First-principles data

r2SCAN run on Ca2AsPO7 (Cm) (remark: signs depend on the cell's orientation) finished: linear electro-optic coefficient r42 = -0.37 pm/V, linear electro-optic coefficient r13 = 0.28 pm/V, linear electro-optic coefficient r51 = -0.16 pm/V, linear electro-optic coefficient r33 = 0.05 pm/V
HSE06+SOC run on MoGaO4F (P4/nmm), electrons finished: thermopower at 900 K for a doping level of 1e+18 cm⁻³ = -752 uV/K, thermopower at 900 K for a doping level of 1e+19 cm⁻³ = -554 uV/K, thermopower at 900 K for a doping level of 1e+20 cm⁻³ = -356 uV/K, thermopower at 900 K for a doping level of 1e+21 cm⁻³ = -164 uV/K
r²SCAN+SOC run on K3PtH5 (P4/mbm), holes finished: thermopower at room temperature for a doping level of 1e+18 cm⁻³ = 593 uV/K, thermopower at room temperature for a doping level of 1e+19 cm⁻³ = 395 uV/K, thermopower at room temperature for a doping level of 1e+20 cm⁻³ = 206 uV/K, thermopower at room temperature for a doping level of 1e+21 cm⁻³ = 62 uV/K
r²SCAN+U run on CrVAsO6 (P42nm) finished: √⟨u²⟩ per Cartesian component for Cr at 0 K = 0.034 Å, √⟨u²⟩ per Cartesian component for V at 0 K = 0.036 Å, √⟨u²⟩ per Cartesian component for As at 0 K = 0.031 Å, √⟨u²⟩ per Cartesian component for O at 0 K = 0.050 Å